DFT (r2SCAN) run on Y₂AlSi₂ in P4/mbm, no. 127 finished: nearest neighbours (Si–Si) = 2.39 Å, nearest neighbours (Al–Si) = 2.72 Å, nearest neighbours (Y–Si) = 2.89 Å
DFT (r2SCAN) run on CuScSnS₃ in Cmcm, no. 63 finished: nearest neighbours (Cu–S) = 2.28 Å, nearest neighbours (Sc–S) = 2.61 Å, nearest neighbours (Sn–S) = 2.91 Å